Calculated properties

Crystal & Space group & System & Method & Remark & Result \\
\hline
K2Na2PbO4 & C2/m & - & vdW-DF-cx & doubtful: it includes the strain energy of another functional's geometry & energy of formation -1.5 eV per atom \\
Ti$_2$Sn intermetallic & No. 194 & Ti-site Lu (11-fold site), x_Lu = 8.33% & r2SCAN & doubtful: the average over energy may be far from the value at the Fermi level itself, and can even change the other way & density of states within about 0.4 eV of the Fermi level 0.857 states/eV per atom \\
TaSiTe & No. 129 & - & optB88-vdW & - & density of states within about 0.4 eV of the Fermi level 0.437 states/eV per atom \\
La$_2$Fe$_3$ intermetallic & No. 164 & Fe-site Mo (6-fold site), on 1 of 18 sublattice sites & r2SCAN & doubtful & lattice constant a 4.141 Å; lattice constant c 8.242 Å; mean distance from the doped site to its 6 nearest neighbours 2.469 Å; change in volume per atom 1.545 % \\